Computed values

compound; symmetry; case; theory; remark; result
α-quartz SiO2; #154; tin–hydrogen defect pair (Sn(Si)–H(i)), net charge -1 e; r²SCAN; such values missed their lab check; "initial-state chemical shift of the silicon 2p binding energy, referenced to the perfect lattice, for the atom with the higher value of 2 distinct kinds lying 3.2 Å from the centre of the defect -1.40 eV; initial-state ΔBE(Si 2p) vs. defect-free crystal (single atom at r = 3.4 Å from defect center) -1.36 eV; initial-state ΔBE(O 1s) vs. defect-free crystal (single atom at r = 3.7 Å from defect center) -0.95 eV; initial-state ΔBE(O 1s) vs. defect-free crystal (single atom at r = 3.8 Å from defect center) -0.89 eV; oxygen 1s initial-state core-level shift (CLS) in binding energy with respect to the pristine crystal, for the one atom with the lower value among 2 inequivalent types 4.1 Å from the center of the defect -0.78 eV; initial-state chemical shift of the oxygen 1s binding energy, referenced to the perfect lattice, for the atom with the higher value of 2 distinct kinds lying 4.1 Å from the centre of the defect -0.69 eV"
diamond cubic Si; Fd-3m; interstitial Ag, charge +1; r²SCAN; "such values missed their lab check; one k-point can split like atoms by about 0.3 eV; the frozen core may make Si's shifts 10 to 20% too large"; "initial-state Si 2p BE shift vs. the perfect crystal (avg. of 4 atoms, 2.5 Å from defect center) 0.63 eV; initial-state Si 2p BE shift vs. the perfect crystal (avg. of 6 atoms, 2.8 Å from defect center) 0.51 eV; initial-state Si 2p BE shift vs. the perfect crystal (avg. of 5 atoms, 4.5 Å from defect center) 0.26 eV"
4H-SiC; -; fluorine–vacancy defect pair (F(C)–V(Si)), 4H polytype, -1 charge state, Si site with 4 C neighbors at 1.88–1.89 Å and C site with 4 Si neighbors at 1.88–1.90 Å; r²SCAN; "such values missed their lab check; the frozen core may make Si's shifts 10 to 20% too large"; "initial-state Si 2p BE shift vs. the perfect crystal (avg. of 2 atoms, 2.4 Å from defect center) 0.99 eV; initial-state ΔBE(Si 2p) vs. defect-free crystal (single atom at r = 2.7 Å from defect center) 0.77 eV; initial-state Si 2p BE shift vs. the perfect crystal (avg. of 2 atoms, 3.2 Å from defect center) -0.88 eV; initial-state ΔBE(Si 2p) vs. defect-free crystal (single atom at r = 3.3 Å from defect center) -0.91 eV; initial-state ΔBE(Si 2p) vs. defect-free crystal (single atom at r = 3.9 Å from defect center) -0.91 eV; initial-state Si 2p BE shift vs. the perfect crystal (avg. of 2 atoms, 4.0 Å from defect center) -0.99 eV"